DFT results

Within SevenNet-l3i5 (machine-learned potential), HfMoN₂ (P3̄m1) is found to have a bulk elastic modulus of 349 GPa. BGaPSb (P3m1) was studied in LDA, where its bulk elastic modulus equals 97 GPa. Within PET-OMat-S (machine-learned potential), ordered Zr₀.₅Ti₀.₅As (P3m1) (P3m1 atomic arrangement with 32% mixed pairs) is found to have a bulk elastic modulus of 116 GPa. Co₂GeNi₂Si₃ (Pm) was studied in SevenNet-l3i5 (machine-learned potential), where its bulk elastic modulus equals 170 GPa.